YLu2ScO6 (#146) (+0.5% biaxial strain in the (11-20) plane) was studied in DFT-PBEsol, where its electron effective mass equals 0.50 m_e.
Within GFN1-xTB (tight binding), a sheet of W2Mo2S5Se3 (+3.6% uniaxial strain in its plane, at right angles to a shortest lattice vector) is found to have an electron effective mass of 0.50 m_e.
A sheet of Sb2Se2Te (+2.25% uniaxial strain in its plane, at right angles to a shortest lattice vector) was studied in DFT-r2SCAN, where its electron effective mass equals 0.12 m_e.
ordered Cd0.2Zn0.8Se (#119) was studied in DFT (LDA), where its electron effective mass equals 0.08 m_e.
AlBN2 (#25) was studied in GLLB-SC, where its electron effective mass equals 0.50 m_e.
bismuth disulfide (#12) (-0.8% uniaxial strain along [100]) was studied in DFT-PBE, where its electron effective mass equals 0.35 m_e.
ordered Mg0.5Cd0.5SnO2 (#6) was studied in DFT-PBEsol, where its electron effective mass equals 0.53 m_e.
soda niter (sodium nitrate) (-1% uniaxial strain along [11-20]) was studied in DFT-r2SCAN, where its electron effective mass equals 2.57 m_e.
ordered Rb0.5K0.5H2N (#6) (+0.75% uniaxial strain along [100]) was studied in PBE+D3(BJ), where its electron effective mass equals 0.41 m_e.
natrite (soda ash) (-0.75% biaxial strain in the (001) plane) was studied in DFT-r2SCAN, where its electron effective mass equals 0.61 m_e.
GaIn2BN4 (#156) was studied in SCAN, where its electron effective mass equals 0.13 m_e.
Within DFT-PBEsol, AlInGa2S6 (R3) (-1.2% biaxial strain in the (0001) plane) is found to have an electron effective mass of 0.12 m_e.
lithium manganese(III) oxide (#2) (-1.5% biaxial strain in the (001) plane) was studied in DFT-PBE, where its electron effective mass equals 1.90 m_e.
Within PBE+D3(BJ), ordered In0.125Ga0.875Te0.375Se0.625 (#156) (remark: doubtful: the gap is so narrow that the bands may be inverted) is found to have an electron effective mass of 0.07 m_e.
Within GLLB-SC, ordered Ga0.5Al0.5P0.5As0.5 (#156) (-1% biaxial strain in the (0001) plane) is found to have an electron effective mass of 0.34 m_e.
Within DFT-PBE, Cd3Zn3TeS2Se3 (P31m) is found to have an electron effective mass of 0.09 m_e.